First-principles data

According to r2SCAN+rVV10, an individual Rh atom on the (111) surface of Ni (remark: this method missed its lab check on barriers) has a hopping diffusion barrier in the easiest direction of 0.051 eV.
According to LAK + Boltzmann transport with a constant mean free path, V₃S in I-42m (structure optimized with r2SCAN) (remark: the same calculation in r2SCAN missed its lab check) has an apparent carrier density from the size of the mean Hall coefficient at 295 K of 6.73 ×10²² cm⁻³ and a Hall mobility at 295 K per nm of mean free path of 0.440 cm²/(V s).
At the DD-PBE0 on HSE06 geometries level, interstitial Ta (Taᵢ) in beta-silicon nitride (charge 0, spin 1/2, about S6 symmetry, nucleus: Si with 4 N at 1.73 to 1.74 Å, 5.76 Å from the atom with the most spin, mean of 6 alike) (remark: the isotropic part lacks core polarization) shows an isotropic ²⁹Si hyperfine coupling a of 0.57 MHz and an axial ²⁹Si hyperfine coupling b (A∥ = a + 2b) of -0.09 MHz.
At the transition-state theory with Eckart tunneling on PW6B95-D3(BJ)//ωB97X-D3(BJ) level, the gas-phase protolysis CoCp(CO)2 + N2H4 → Co(NH2NH)(CO)2 + CpH (remark: the same calculation in ωB97M-V missed its lab check on rates) shows a log10 of the rate constant in cm³ molecule⁻¹ s⁻¹ (100 °C, high-pressure limit) of -36.1, a log10 of the rate constant in cm³ molecule⁻¹ s⁻¹ (200 °C, high-pressure limit) of -31.6, a log10 of the rate constant in cm³ molecule⁻¹ s⁻¹ (300 °C, high-pressure limit) of -28.7 and a log10 of the rate constant in cm³ molecule⁻¹ s⁻¹ (400 °C, high-pressure limit) of -26.6.
According to LAK on r2SCAN geometries, an O atom (bonded to 2 In and 1 Ga; 2.81 Å from the defect) at interstitial H (charge -1; as H on metal; nearest metals In at 1.8 Å, Zn at 2.7 Å, Zn at 2.7 Å, Ga at 2.9 Å and Ga at 3.3 Å) in reduced-density amorphous InGaZnO₄ (ρ = 5.24 g cm⁻³) (remark: such values missed their lab check; a learned potential made the glass; usually not the lowest form at this charge) has a quadrupole coupling C_Q of ¹⁷O of 5.22 MHz.
According to scalar-relativistic CCSD(T), a free pair of neutral nickel and tantalum atoms (lowest-energy state found, with respect to the isolated atoms) (remark: not checked against measurements; lacks spin-orbit coupling, which matters here) has an interaction energy (1.3 Å apart) of 26.04 eV, an interaction energy (1.4 Å apart) of 14.37 eV, an interaction energy (1.5 Å apart) of 7.419 eV, an interaction energy (1.6 Å apart) of 3.479 eV, an interaction energy (1.8 Å apart) of -0.730 eV and an interaction energy (2 Å apart) of -1.716 eV.
According to rev-vdW-DF2//r2SCAN+rVV10, the removal of one surface atom as TiF4(g) on TiN(100) + 8.4 F/nm² (adsorbed on the bare surface) (0.71 nm² supercell) (remark: not checked against measurements; an upper bound) has a removal energy (at the easiest site found, with any ligands taken from the surface) of 3.19 eV.
According to optB88-vdW//rev-vdW-DF2, SiH₃F* dissociation to SiH₂F* + H* at the (211) surface of iridium (remark: not checked against measurements; a pose with a barely broken bond is lower) has a reaction energy (each species adsorbed separately) of -1.73 eV.